Q: What does HSE06 at r2SCAN's lattice give for B on Al's site next to Mg on Al's site in wurtzite AlN [P63mc] (charge +1, Cs symmetry, local vibrational mode: the highest of 2, mainly a stretch of N-B)?
A: The harmonic wavenumber is 1076 cm-1.

Task: estimate the PBEsol on HSE06 geometries result for the Cu-Ga pair (Cu_i–Ga_Al) in alpha-Al2O3 [R-3c] (charge +3, spin 1, about C1 symmetry, nucleus: Cu with 6 O at 1.90 to 1.92 Å and 1 Al at 2.28 Å, part of the defect and with the most spin) (remark: transition-metal guests' couplings missed their lab check; much of the isotropic part may be the PAW potential's error; the orbital term is left out, and may be large).
Answer: isotropic ⁶³Cu hyperfine coupling a -173 MHz

Task: estimate the DFT (r2SCAN) result for an O atom (bonded to 2 In and 2 Zn; 3.01 Å from the defect) at interstitial H (charge -1; as a hydroxyl; nearest metals Zn at 2.2 Å, Zn at 2.4 Å, In at 2.5 Å, Zn at 2.7 Å and In at 2.7 Å) in amorphous In-Ga-Zn oxide (In:Ga:Zn = 5:1:6) (remark: not checked against measurements; a learned potential made the glass; it may ionize in a larger cell; metals trap two of the electrons, and in HSE06 such forms are almost never as stable as charge +1; without the cell's charged background, about 0.2 eV higher per unit of positive charge; with the core hole its sign may differ).
Answer: initial-state O 1s binding-energy shift (relative to its element's mean in the defect-free film) 0.01 eV and initial-state O 1s binding-energy shift (relative to the same atom without the defect) -0.02 eV

Task: estimate the r2SCAN+rVV10 result for w-Zn0.67Mg0.33O:Ca with Ca at 16.7% of cation sites (0 GPa, one Zn24Mg16Ca8O48 quasirandom supercell, spatially uniform +P to −P switching through P6_3/mmc).
Answer: volume per cation site (at the transition state) 24.11 Å³, c/a ratio (at the transition state) 1.330 and calculated band gap (at the transition state) 2.35 eV